First-principles data

Q: What does PBEsol give for Sn$_{2}$GeSeTe$_{2}$ in P$\bar{3}$m1 (-0.8% biaxial strain in the (0001) plane)?
A: The lattice constant a is 4.220 Å, the lattice constant c is 10.67 Å, the density is 6.501 g/cm³, the mean distance to the nearest neighbour is 2.967 Å, the shortest distance from Ge to its first shell of neighbours is 2.959 Å and the longest distance from Ge to its first shell of neighbours is 2.959 Å.

Task: estimate the PET-OMAD-S (machine-learned potential) result for the tungsten vanadium silicide W$_{3}$VSi$_{8}$ in P2/m.
Answer: formation energy -0.47 eV/atom